First-principles data

## cubic YIr₃B (Pm-3m, no. 221)
DFT (r2SCAN) results
bulk modulus: 236 GPa

## rhombohedral Sc₆IrO₁₂ (R-3, no. 148)
DFT (r2SCAN) results
bulk modulus: 178 GPa